DFT results

compound; space group; functional; remark; net magnetic moment [μB/atom]
Tl₅NdS₄; C2/m, #12; HSEsol; 4f moments left out; 0.00
BaNiIn2; Cmcm; r²SCAN; -; 0.00